compound & symmetry & functional & remark & E$_{f}$ [eV per atom] \\
\hline
PdNiGeSi & Pm, No. 6 & DFT (PBE) & doubtful: it includes the strain energy of another functional's geometry & -0.40 \\